Computed values

1. CsMgN3O6 (R3): r²SCAN0+SOC calculated E_g^dir 5.922 eV
2. Ag5ScF8 (C2/m): M06-SX calculated E_g^dir 2.945 eV
3. strontium pyrophosphate (C2/m), +1.12% shear, axes [001] and [010]: DSH calculated E_g^dir 9.559 eV
4. NaGaAs (C2/m), -3% biaxial strain in the (001) plane, other dimensions held: GLLB-SC calculated E_g^dir 1.294 eV